DFT results

[rev-vdW-DF2//r²SCAN+rVV10] SiH2Cl2 adsorbed on β-Si3N4(10-10) with 4.5 NH2 and 4.5 NH per nm², coverage 0.76 per nm², intact (remark: not checked against measurements): adsorption energy (negative if bound) = -0.84 eV
[r²SCAN] TiAl [P4/mmm], Ar trapped at a vacancy of Al, Ar next to 4 Ti and 4 Al (remark: run without spin, though r2SCAN would give the crystal moments; rough, from a coarse k-mesh): relaxation volume = 9.4 Å³
[HSE06] polar orthorhombic HfO2 [No. 29], F on the O site paired with Al on the Hf site, charge -1, spin 1/2, on the O site with 3 Hf at a mean 2.10 Å, about C1 symmetry, nucleus: Hf with 7 O at 2.05 to 2.28 Å, 3.24 Å from the atom with the most spin (remark: hardly checked against measurements for such a metal; this charge is never the stable one; the electron may be partly the host's own; the orbital term is left out, and may be large; the isotropic part lacks core polarization): principal ¹⁷⁷Hf hyperfine value (smallest in size) = -7.11 MHz, principal ¹⁷⁷Hf hyperfine value (middle in size) = -10.9 MHz, principal ¹⁷⁷Hf hyperfine value (largest in size) = 14.8 MHz
[PBEsol on HSE06 geometries] C [No. 227], native C interstitial paired with Al on a lattice site, charge 0, spin 1/2, about C1 symmetry, nucleus: C with 4 C at 1.49 to 1.55 Å, 2.24 Å from the atom with the most spin: isotropic ¹³C hyperfine coupling a = 31.2 MHz, axial ¹³C hyperfine coupling b (A∥ = a + 2b) = 3.84 MHz, net spin on the atom (in its Voronoi cell) = 0.031 electrons
[r²SCAN+rVV10 on rescaled rev-vdW-DF2 geometries] N(ads) layer on the stepped Mo(321) surface, N areal density 10.8 atoms nm⁻² (remark: the same calculation in rev-vdW-DF2 missed its lab check on pure metals): mean adsorption energy per N atom (N taken from gaseous NH3 minus 3/2 H2, negative if exothermic) = -0.67 eV
[RPBE-D3//r²SCAN+rVV10] EtSH adsorbed on GaN(0001), with three Cl for every four top Ga atoms, coverage 0.95 per nm², intact (remark: not checked against measurements; the slab has an unscreened polarization field): adsorption energy (negative if bound) = -0.27 eV
[r²SCAN molecular dynamics] Si(100)-(2×1), with one Cl on each dimer atom, one impact of a neutral 25 eV Xe atom, incident along the normal, on a line that passes 1.91 Å from Si 1.2 Å below the top and 0.14 Å from Si 2.5 Å below the top, slab at 0 K, at the moment of the greatest force on the projectile (remark: one trajectory, not a mean): force on the projectile = 11.9 eV/Å, distance from the projectile to the nearest Si atom = 2.38 Å, depth of the projectile (below the host's highest atom, negative above it) = 0.22 Å, kinetic energy of the projectile = 12.72 eV
[LDA] perovskite SrZrO3 with 1 La for Sr and 1 N for O in 8 formula units, lowest arrangement found, stress-free, space group Pm, pseudocubic axes a ≤ b ≤ c (remark: not checked against measurements; the cell is polar, so this may be a frozen ferroelectric's response; includes local shifts around the defects): ionic polarization from formal charges = 1.6 μC/cm²
[HSE06 on r²SCAN geometries] gallium zinc oxide (amorphous, 1 Ga per 1 Zn), O atom (bonded to 1 Ga and 2 Zn at 1.83 to 1.96 Å), quenched structure 5, no defects (remark: such values missed their lab check; a learned potential made the glass; the sign means little, as η is near 1): quadrupole coupling C_Q of ¹⁷O = -5.11 MHz
[ωB97M-V/SMD//B3LYP-D4] transition state in the aqueous cleavage of the Si-F bond of Si(SiH3)3-F (a cluster model of silicon after a halogen's etch) by acid hydrolysis with H3O⁺, 2 further explicit waters, etchant at 1 mol/L, direct path with no adduct; at this point: Si-O forms, Si-F breaks and H transfer: Si-F Wiberg bond order (bond to the leaving group) = 0.21, intrinsic atomic orbital charge on the central Si = 0.42 e, intrinsic atomic orbital charge on the leaving F = -0.57 e, Si-O Wiberg bond order (forming bond) = 0.44
[HSE06 on r²SCAN geometries] indium zinc oxide (amorphous, 2 In per 1 Zn), In atom (bonded to 6 O; 3.76 Å from the defect) at interstitial H (charge +1; as a hydroxyl; nearest metals Zn at 2.4 Å, Zn at 2.5 Å, In at 2.6 Å, Zn at 2.6 Å and Zn at 3.0 Å) (remark: such values missed their lab check, which had only other elements; a learned potential made the glass): quadrupole coupling C_Q of ¹¹⁵In = 57 MHz
[r²SCAN+rVV10] (2×2)-O/Ru(0001), 0.25 ML in hcp hollow sites, band of the antisymmetric C-H stretch of CH3 bonded to three Ru (one mode per cell) at the reacting site after the step AlMe3 → AlMe2* + Me*, A_cell = 1.0 nm² (remark: such values missed their lab check in r2SCAN+rVV10; the product may have lower forms): harmonic wavenumber = 3059 cm-1, anharmonic wavenumber (Morse estimate) = 2926 cm-1, harmonic wavenumber with D in place of H = 2263 cm-1